| compound | symmetry | case | theory | remark | result |
|---|---|---|---|---|---|
| rhombohedral Zr2Mo3Cr | R-3m | - | HSE06 | - | near-Fermi-level density of states (DOS, window half-width ≈ 0.4 eV) 0.477 states/eV per atom; highest phonon frequency at q = 0 for the cell used in the calculation 324.4 1/cm |
| cubic TiS2 | Pa-3 | - | PBEsol | - | near-Fermi-level density of states (DOS, window half-width ≈ 0.4 eV) 0.654 states/eV per atom |
| Mg4Pt3AuSb4 | P-43m | - | LDA | doubtful | near-Fermi-level density of states (DOS, window half-width ≈ 0.4 eV) 0.297 states/eV per atom; energy relative to the composition-weighted average of MgPtSb and MgAuSb in their F-43m forms -24.91 meV per atom |
| tetragonal MgCu4P2 | P42/mnm | -0.8% (001) biaxial strain | r2SCAN | - | near-Fermi-level density of states (DOS, window half-width ≈ 0.4 eV) 0.136 states/eV per atom; elastic strain energy 0.873 meV per atom; average in-plane normal stress (+ tensile, − compressive) -1.381 GPa |
| orthorhombic Ca2Mg4PdPt3 | Amm2 | - | r2SCAN+SOC | - | near-Fermi-level density of states (DOS, window half-width ≈ 0.4 eV) 0.337 states/eV per atom |
| monoclinic Ti2Si2O7 | C2/m | - | PBEsol | - | near-Fermi-level density of states (DOS, window half-width ≈ 0.4 eV) 0.464 states/eV per atom; spin polarization around the Fermi energy 58.18 %; largest single-site spin moment (m_max) 0.677 μB |
| α-Ti | P63/mmc | - | PBEsol+SOC | - | near-Fermi-level density of states (DOS, window half-width ≈ 0.4 eV) 1.307 states/eV per atom |
| Pt3Se4Te2 | C2/m | - | r2SCAN+rVV10 | - | near-Fermi-level density of states (DOS, window half-width ≈ 0.4 eV) 0.295 states/eV per atom |
| Sn13C | I-4m2 | - | rVV10 | - | near-Fermi-level density of states (DOS, window half-width ≈ 0.4 eV) 0.215 states/eV per atom |
| HfZr3Nb2N6 | P-6m2 | - | r2SCAN | - | near-Fermi-level density of states (DOS, window half-width ≈ 0.4 eV) 0.340 states/eV per atom |
| monoclinic Ga4Al2N4SbP | Cm | +1.5% (100) biaxial strain | r2SCAN+SOC | - | near-Fermi-level density of states (DOS, window half-width ≈ 0.4 eV) 0.081 states/eV per atom; elastic strain energy 6.145 meV per atom; average in-plane normal stress (+ tensile, − compressive) 4.338 GPa |
| tetragonal Pt2CuAl | P4/mmm | - | LDA | - | near-Fermi-level density of states (DOS, window half-width ≈ 0.4 eV) 0.209 states/eV per atom |
| triclinic In2BiSb3Te2 | P1 | - | HSE06 | - | near-Fermi-level density of states (DOS, window half-width ≈ 0.4 eV) 0.255 states/eV per atom |
| In10PN | P2/m | on the lattice of Y10PN | HSE06 | - | near-Fermi-level density of states (DOS, window half-width ≈ 0.4 eV) 0.406 states/eV per atom |
| hexagonal Nb2PtAl3 | P63/mmc | - | r2SCAN | - | near-Fermi-level density of states (DOS, window half-width ≈ 0.4 eV) 0.391 states/eV per atom |
| La6InAgZn4 | I4/mmm | +2.4% uniaxial strain along [001], other dimensions held | HSE06 | - | near-Fermi-level density of states (DOS, window half-width ≈ 0.4 eV) 0.822 states/eV per atom |
| cubic Ti4C | Pm-3m | - | LAK | - | near-Fermi-level density of states (DOS, window half-width ≈ 0.4 eV) 1.363 states/eV per atom |
| B2 RuGa | Pm-3m | - | r2SCAN | - | near-Fermi-level density of states (DOS, window half-width ≈ 0.4 eV) 0.807 states/eV per atom; Hill-averaged shear modulus G_H 104.4 GPa; VRH-averaged elastic modulus E 271.7 GPa; stiffness matrix element C11 334.6 GPa; stiffness matrix element C12 174.3 GPa; stiffness matrix element C44 124.7 GPa |
| orthorhombic BaCo2Sb2 | Fmmm | - | PBEsol+SOC | - | near-Fermi-level density of states (DOS, window half-width ≈ 0.4 eV) 0.803 states/eV per atom; largest single-site spin moment (m_max) 0.837 μB; largest magnitude of the atomic orbital moment μ_L 0.071 μB |
| monoclinic In3AlN2Sb2 | Cm | - | PBEsol | - | near-Fermi-level density of states (DOS, window half-width ≈ 0.4 eV) 0.219 states/eV per atom; highest phonon frequency at q = 0 for the cell used in the calculation 672.2 1/cm |
| tetragonal Zr2CoAl8 | P4/mmm | - | HISS+SOC | - | near-Fermi-level density of states (DOS, window half-width ≈ 0.4 eV) 0.271 states/eV per atom |
| hexagonal VW2N3 | P-62c | - | PBEsol | - | near-Fermi-level density of states (DOS, window half-width ≈ 0.4 eV) 0.515 states/eV per atom; Hill-averaged shear modulus G_H 238.9 GPa; VRH-averaged elastic modulus E 596.4 GPa; highest phonon frequency at q = 0 for the cell used in the calculation 650.0 1/cm; Poisson's ratio (Voigt–Reuss–Hill average) 0.248; polycrystalline longitudinal elastic wave velocity v_l 7.311 km/s |
| trigonal W2Ti2S7Se | P3m1 | -1.5% (0001) biaxial strain | r2SCAN+D3(BJ) | - | near-Fermi-level density of states (DOS, window half-width ≈ 0.4 eV) 0.235 states/eV per atom; elastic strain energy 6.964 meV per atom; average in-plane normal stress (+ tensile, − compressive) -4.061 GPa |
| orthorhombic ZrNiSi | Pnma | - | r2SCAN | - | near-Fermi-level density of states (DOS, window half-width ≈ 0.4 eV) 0.428 states/eV per atom; Hill-averaged shear modulus G_H 107.1 GPa; VRH-averaged elastic modulus E 266.2 GPa; Poisson's ratio (Voigt–Reuss–Hill average) 0.243; polycrystalline longitudinal elastic wave velocity v_l 6.894 km/s; transverse sound velocity v_t of the polycrystalline aggregate 4.019 km/s |
| Ga2PN | P4/mmm | - | PBEsol | - | near-Fermi-level density of states (DOS, window half-width ≈ 0.4 eV) 0.390 states/eV per atom |
| tetragonal TiRhCo2 | P4/mmm | - | r2SCAN+rVV10 | - | near-Fermi-level density of states (DOS, window half-width ≈ 0.4 eV) 1.104 states/eV per atom |
| monoclinic La3As2Se | C2/m | - | PBEsol | - | near-Fermi-level density of states (DOS, window half-width ≈ 0.4 eV) 0.350 states/eV per atom |
| orthorhombic Sc4InAl | Amm2 | - | LAK | - | near-Fermi-level density of states (DOS, window half-width ≈ 0.4 eV) 1.027 states/eV per atom |
| trigonal Ta2Mo4C3N3 | P3m1 | - | r2SCAN | - | near-Fermi-level density of states (DOS, window half-width ≈ 0.4 eV) 0.368 states/eV per atom |
| trigonal Sn2GeSi9 | P3m1 | +2.4% [0001] uniaxial strain | r2SCAN | - | near-Fermi-level density of states (DOS, window half-width ≈ 0.4 eV) 0.117 states/eV per atom; elastic strain energy 7.151 meV per atom; σ (uniaxial, tension positive) 4.112 GPa |
| hexagonal Mo6As5P | P-62m | - | PBEsol | - | near-Fermi-level density of states (DOS, window half-width ≈ 0.4 eV) 0.451 states/eV per atom; Hill-averaged shear modulus G_H 118.5 GPa; VRH-averaged elastic modulus E 298.8 GPa; highest phonon frequency at q = 0 for the cell used in the calculation 375.0 1/cm; energy relative to the composition-weighted average of MoP and MoAs in their P-6m2 forms 5.894 meV per atom; Poisson's ratio (Voigt–Reuss–Hill average) 0.260 |
| monoclinic Y2ZrZn3 | C2/m | - | r2SCAN+SOC | - | near-Fermi-level density of states (DOS, window half-width ≈ 0.4 eV) 0.834 states/eV per atom |